Task: estimate the DFT (r2SCAN) result for AuGaAl intermetallic (space group F4̄3m, cubic).
Answer: ε″ (interband, 3 eV) 23 and ε″ (interband, 5 eV) 5.8